Simulation summary

## Ce-doped tetragonal Hf$_{0.5}$Zr$_{0.5}$O$_2$ (P42/nmc) with 9.38% of the cation sites substituted, zero pressure, one Zr$_{15}$Hf$_{14}$Ce$_3$O$_{64}$ SQS
r2SCAN+rVV10 results
Born effective charge Z* of Ce (average): 5.40 e
Born effective charge Z* of Hf (average): 5.36 e
Born effective charge Z* of Zr (average): 5.46 e
Born effective charge Z* of O (average): -2.70 e

## Ge-doped tetragonal ZrO$_2$ (P42/nmc) with 6.25% of the cation sites substituted, coherent with the (111) plane of the polar phase at -2% biaxial strain, in its own most stable orientation, one SQS supercell (Zr$_{30}$Ge$_2$O$_{64}$)
DFT (LDA) results
remark: not checked against measurements
shortest lattice parameter of the pseudocubic cell: 5.005 Å
median of the three pseudocubic lattice parameters: 5.012 Å
longest pseudocubic lattice parameter: 5.149 Å